Q: What does RPBE//rev-vdW-DF2 give for Al(ads) on Al3Ta(110) with Al termination (surface cell area 1.4 nm²) (remark: not checked against measurements; lies above a mixture of thinner and denser layers in rev-vdW-DF2)?
A: The mean formation energy per adsorbate (2.2 per nm², against Al(s)) is 0.22 eV, the mean formation energy per adsorbate (4.3 per nm², against Al(s)) is 0.15 eV, the mean formation energy per adsorbate (6.5 per nm², against Al(s)) is 0.12 eV, the mean formation energy per adsorbate (8.6 per nm², against Al(s)) is 0.06 eV, the mean formation energy per adsorbate (10.8 per nm², against Al(s)) is 0.08 eV and the mean formation energy per adsorbate (12.9 per nm², against Al(s)) is 0.08 eV.

Task: estimate the RPBE//rev-vdW-DF2 result for an adlayer of CN on Si-terminated Mo3Si(110) (1.35 nm² cell) (remark: not checked against measurements).
Answer: mean formation energy per adsorbate (0.7 per nm², against CH4(g), NH3(g) and H2(g)) 3.09 eV and mean formation energy per adsorbate (5.9 per nm², against CH4(g), NH3(g) and H2(g)) 2.92 eV

Task: estimate the rev-vdW-DF2 result for an adlayer of HCOO on Mo(321) (1.11 nm² cell) (remark: at best metastable in rev-vdW-DF2; a forced packing, past saturation).
Answer: mean formation energy per adsorbate (13.5 per nm², against H2O(g), CH4(g) and H2(g)) 1.25 eV

Task: estimate the optB88-vdW//rev-vdW-DF2 result for the CN overlayer on ZrSi2(021) (Si termination, c < a < b) (surface cell area 0.92 nm²) (remark: not checked against measurements; the surface itself rearranges; at best metastable in rev-vdW-DF2; lies above a mixture of thinner and denser layers in rev-vdW-DF2; may be far too high, as forms that rebuild the surface were set aside).
Answer: mean formation energy per adsorbate (10.9 per nm², against CH4(g), NH3(g) and H2(g)) 2.37 eV and mean formation energy per adsorbate (14.2 per nm², against CH4(g), NH3(g) and H2(g)) 2.27 eV

Task: estimate the optB88-vdW//rev-vdW-DF2 result for the rhodium (111) surface with adsorbed SiCl (surface cell area 1.01 nm²) (remark: at best metastable in rev-vdW-DF2; may be far too high, as forms that rebuild the surface were set aside).
Answer: mean formation energy per adsorbate (10.9 per nm², against SiH4(g), HCl(g) and H2(g)) -2.06 eV

Task: estimate the optB88-vdW//rev-vdW-DF2 result for an adsorbed layer of CH3O on Si-terminated C54-TiSi2(111) (surface cell area 1.36 nm²) (remark: not checked against measurements; the surface itself rearranges; may be far too high, as forms that rebuild the surface were set aside).
Answer: mean formation energy per adsorbate (11.7 per nm², against CH4(g), H2O(g) and H2(g)) 0.23 eV

Task: estimate the r2SCAN+rVV10//rev-vdW-DF2 result for an adlayer of BH on Ru(10-15) (1.35 nm² cell) (remark: lies above a mixture of thinner and denser layers in rev-vdW-DF2).
Answer: mean formation energy per adsorbate (8.9 per nm², against BH3(g) and H2(g)) -2.11 eV

Q: What does rev-vdW-DF2 give for an adlayer of atomic N on Si-terminated hexagonal MoSi2(10-11) (1.07 nm² cell) (remark: not checked against measurements; the surface itself rearranges)?
A: The mean formation energy per adsorbate (14.1 per nm², against N2(g)) is -1.01 eV.